First-principles data

MgV2O10P2(010) [P2_1/c, No. 14], outermost layer a half-occupied layer of O, subsurface V / r²SCAN+U / sphere-integrated magnetisation of the outermost vanadium atoms: 0.69 μ_B
CoPO3F·3H2O [P-1], (11-1) surface, ending in 2 O over 2 H / r²SCAN+U+rVV10 / sphere-integrated magnetisation of the outermost cobalt atoms: 2.58 μ_B
PtAgTeO6(110) [C2/c, No. 15], outermost layer PtO (out of PtTeO2), subsurface a half-occupied layer of O, a half-occupied layer of O, TeO (out of PtTeO2) and O / DFT-r2SCAN / sphere-integrated magnetisation of the outermost silver atoms: 0.30 μ_B
AuPdF4(001) [C2/c, No. 15], outermost layer a half-occupied layer of Au, subsurface F / DFT-r2SCAN / sphere-integrated magnetisation of the outermost palladium atoms: 0.40 μ_B
1T-VSe2(10-13), outermost layer Se, subsurface Se, V and Se / r²SCAN+rVV10 / sphere-integrated magnetisation of the outermost vanadium atoms: 0.76 μ_B
FeZr5Sb3(10-10) [P6_3/mcm, No. 193], outermost layer 2 Sb, subsurface 2 Zr / DFT-r2SCAN / sphere-integrated magnetisation of the outermost iron atoms: 2.34 μ_B
Ti3As(110) [P4_2/n, No. 86], outermost layer Ti, subsurface Ti, TiAs, As, Ti and 2 Ti / DFT-r2SCAN / sphere-integrated magnetisation of the outermost titanium atoms: 0.44 μ_B
Ba2Cu(PO4)2 [C2/m], (100) surface, ending in half a plane of Cu over O / DFT-r2SCAN / sphere-integrated magnetisation of the outermost copper atoms: 0.60 μ_B
Cr2N(10-10) [P-31m, No. 162], outermost layer Cr2N, subsurface Cr2N and Cr2N / DFT-r2SCAN / sphere-integrated magnetisation of the outermost chromium atoms: 2.61 μ_B
VAs(110) [Cmcm, No. 63], outermost layer As, subsurface 2 V / DFT-r2SCAN / sphere-integrated magnetisation of the outermost vanadium atoms: 1.65 μ_B
antiperovskite PtFe3N(110), outermost layer a half-occupied layer of Fe, subsurface FePtN / DFT-r2SCAN / sphere-integrated magnetisation of the outermost iron atoms: 2.96 μ_B / sphere-integrated magnetisation of the outermost platinum atoms: 0.48 μ_B
CuOHF(010) [P2_1/c, No. 14], outermost layer CuF, subsurface OH / r²SCAN+rVV10 / sphere-integrated magnetisation of the outermost copper atoms: 0.64 μ_B
MnNaCs2F6(11-1) [C2/m, No. 12], outermost layer Cs, subsurface F / r²SCAN+U / sphere-integrated magnetisation of the outermost manganese atoms: 3.28 μ_B
alpha-MnMoO4 [C2/m], (010) surface, ending in 2 O (out of 6 O) over Mn, half a plane of Mo, 4 O (out of 6 O) and Mn2Mo2O4 / r²SCAN+U / sphere-integrated magnetisation of the outermost manganese atoms: 4.05 μ_B
Fe5NiO8(0001) [R-3m, No. 166], outermost layer a half-occupied layer of Ni, subsurface Fe / DFT-r2SCAN / sphere-integrated magnetisation of the outermost nickel atoms: 1.39 μ_B / sphere-integrated magnetisation of the outermost iron atoms: 2.97 μ_B
La2MoO5 [I4/m], (101) surface, ending in O over LaO / r²SCAN+U / sphere-integrated magnetisation of the outermost molybdenum atoms: 0.00 μ_B
HfFeSbO6(110) [P4_2nm, No. 102], outermost layer 3 O, subsurface Fe2Hf2Sb2O6 / r²SCAN+U / sphere-integrated magnetisation of the outermost iron atoms: 3.86 μ_B
Sr3V2H2O5 [Immm], (101) surface, ending in half a plane of Sr over H, Sr and O / DFT-r2SCAN / sphere-integrated magnetisation of the outermost vanadium atoms: 1.22 μ_B
Ir5Co4(011) [Immm, No. 71], outermost layer CoIr2, subsurface Co2Ir / DFT-r2SCAN / sphere-integrated magnetisation of the outermost cobalt atoms: 2.08 μ_B
LuGdO3(110) [Pnma, No. 62], outermost layer Gd (out of GdO), subsurface O, O (out of GdO), O, 2 Lu, O, GdO, O, O, GdO and O / DFT-r2SCAN / sphere-integrated magnetisation of the outermost gadolinium atoms: 6.76 μ_B
CuEuOSe(100) [P4/nmm, No. 129], outermost layer CuEuOSe, subsurface CuEuOSe / DFT-r2SCAN / sphere-integrated magnetisation of the outermost europium atoms: 6.16 μ_B
MnSe2O5(001) [C2/c, No. 15], outermost layer Se, subsurface O / r²SCAN+U / sphere-integrated magnetisation of the outermost manganese atoms: 4.20 μ_B
NiCo4Sc5(110) [P4/mmm, No. 123], outermost layer NiCo4Sc5, subsurface NiCo4Sc5 / DFT-r2SCAN / sphere-integrated magnetisation of the outermost scandium atoms: 0.33 μ_B / sphere-integrated magnetisation of the outermost cobalt atoms: 1.42 μ_B
NiCaH3BP2O10(10-1) [C2/c, No. 15], outermost layer O (out of 3 O), subsurface PO, H, 2 O (out of 3 O) and O / r²SCAN+U / sphere-integrated magnetisation of the outermost nickel atoms: 1.69 μ_B